DFT-PBEsol gives monoclinic La$_2$IrPd (P2$_1$/m, no. 11) a volume of 24 Å^3/atom.

DFT-PBEsol predicts that tetragonal CdSnWO$_6$ (P4$_2$nm, no. 102) has an average electron effective mass of 0.73 mₑ.

hybrid DFT (HSE06) predicts that monoclinic Ga$_3$Al$_4$P$_6$As (Cm, no. 8) has a calculated maximum gap around the Fermi energy of 2.196 eV and a calculated highest occupied to lowest unoccupied eigenvalue gap of 2.196 eV.

hybrid DFT (HSE06) gives neutral interstitial H (H$_{i}$) in tetragonal BaAu$_2$O$_2$ (I4$_1$/amd, no. 141) (calculated in a cell of 30 atoms) a calculated maximum gap around the Fermi energy of 0.807 eV, a calculated highest occupied to lowest unoccupied eigenvalue gap of 0.615 eV, a total magnetization of the cell of 1 μB and a largest single-site spin moment (m$_{max}$) of 0.154 μB.

rev-vdW-DF2 predicts that a (11$\bar{2}$0)-oriented hexagonal MgPt$_2$Ga surface (P6$_3$/mmc, no. 194) (10.6 Å thick) (remark: doubtful: it includes the strain energy of another functional's geometry) has a surface energy γ of 1.4 J m⁻².

DFT-PBEsol gives the (010) surface of Mg2CdZnS4 (Cm) (9.9 Å film) a VBM depth below vacuum of 6.2 eV.

DFT (r2SCAN) gives rhombohedral MgY$_4$Zn$_2$Al (R$\bar{3}$m, no. 166) a mean density of states in a window of roughly ±0.4 eV centred on E$_F$ of 0.761 states/eV per atom.

r2SCAN+D3(BJ)+SOC gives a (100)-oriented monoclinic Sr$_5$N$_2$S$_2$ surface (C2/m, no. 12) (11.3 Å thick) a calculated bandgap energy of 1.3 eV.

WC gives a substitutional Hg impurity at the Al site (Hg$_{Al}$) in fluorite-type platinum dialuminide (Fm$\bar{3}$m, no. 225) (substitution level 1/16) (remark: doubtful: it includes the strain energy of another functional's geometry) an energy of substitution of 1.6 eV.

DFT-PBEsol predicts that rhombohedral Hf$_2$WTiC$_4$ (R3m, no. 160) has a ΔE$_f$ of -0.7 eV per atom.

DFT (r2SCAN) gives a (001)-oriented filled beta-Mn-type Mo$_3$Pd$_2$N surface (8.5 Å thick) an average nearest-neighbor distance of 2.223 angstrom, a film thickness t from the outermost nuclear positions of 7.863 angstrom and a smallest interatomic separation of 1.920 angstrom.

DFT (r2SCAN) gives a (11$\bar{2}$0)-oriented rhombohedral Ga$_3$AlP$_3$Sb surface (R3m, no. 160) (6.0 Å thick) an EA of 4.9 eV.